Simulation summary

dissociation step N2H4(ad) → 2 NH2(ad) on Ru(0001) initially covered with 1.9 × 10¹⁴ acac per cm², 1.59 nm² cell, acac: acetylacetonate | harmonic transition-state theory on rev-vdW-DF2 (remark: this method missed its lab check on clean surfaces' barriers) | log10 of the forward rate constant in s⁻¹ (200 °C) 7.6 | log10 of the forward rate constant in s⁻¹ (300 °C) 8.6 | log10 of the forward rate constant in s⁻¹ (400 °C) 9.4 | log10 of the backward rate constant in s⁻¹ (300 °C, per site at unit coverages) -2.0
CH3NH(a) → CH3N(a) + H(a) on the Ir(111) facet | harmonic transition-state theory on rev-vdW-DF2 (remark: this method missed its lab check on barriers) | log10 of the forward rate constant in s⁻¹ (200 °C) 5.1 | log10 of the forward rate constant in s⁻¹ (300 °C) 6.6 | log10 of the forward rate constant in s⁻¹ (400 °C) 7.6 | log10 of the backward rate constant in s⁻¹ (300 °C, per site at unit coverages) 1.3
the reaction Ni(Cp)* + H* → Ni* + CpH* on Ni/Si-terminated NiSi(111) | harmonic transition-state theory on optB88-vdW//rev-vdW-DF2 (remark: the same calculation in rev-vdW-DF2 missed its lab check on barriers; the saddle is only one stage's, and another may be higher; DFT didn't follow the whole path) | log10 of the forward rate constant in s⁻¹ (200 °C, per site at unit coverages) -2.8 | log10 of the forward rate constant in s⁻¹ (300 °C, per site at unit coverages) 0.1 | log10 of the forward rate constant in s⁻¹ (400 °C, per site at unit coverages) 2.1 | log10 of the backward rate constant in s⁻¹ (300 °C, per site at unit coverages) 3.9
BHCl2(a) → BHCl(a) + Cl(a) on the Rh(211) facet | harmonic transition-state theory on r2SCAN+rVV10//rev-vdW-DF2 (remark: the same calculation in rev-vdW-DF2 missed its lab check on barriers; the slab's lower magnetic state isn't used) | log10 of the forward rate constant in s⁻¹ (200 °C) 11.3 | log10 of the forward rate constant in s⁻¹ (300 °C) 11.6 | log10 of the forward rate constant in s⁻¹ (400 °C) 11.8 | log10 of the backward rate constant in s⁻¹ (300 °C, per site at unit coverages) 0.8 | log10 of the reaction probability per collision from the gas (300 °C) 0.0